Computed values

## Au2MnRhS4 [P2], 1 + 1 superlattice
GGA-PBEsol results
magnetic moment per atom: 0.3 Bohr magnetons per atom

## Cs2NiRhS4 [P2/m], 1 + 1 superlattice
GGA-PBEsol results
magnetic moment per atom: 0.1 Bohr magnetons per atom

## Co2Cu3Pd3 [Pmmm], 1 + 1 superlattice
GGA-PBEsol results
magnetic moment per atom: 0.6 Bohr magnetons per atom

## Zr4CoRh [P4/mmm], 1 + 1 superlattice
r²SCAN results
magnetic moment per atom: 0.2 Bohr magnetons per atom